Computed values

HSE06 hybrid DFT run on ScSn₂TaO₆ in Fm-3m, #225 (remark: doubtful: it includes the strain energy of another functional's geometry) finished: ΔH_f = -2.29 eV atom⁻¹